HSE06 gives orthorhombic Cu2MnSe4Sn (#38) a maximum local spin moment of 4.429 μ_B.

HSE06 predicts that a 2D form of SSeZr (biaxially strained in plane by +0.5%) (remark: doubtful) has an EA of 4.94 eV.